First-principles data

Crystal, Symmetry, Method, Formation energy [eV per atom]
tetragonal AgEuFS, #129, PBEsol, -2.0
NiAlSn, F-43m, MACE-MPA-0 (machine-learned potential), -0.3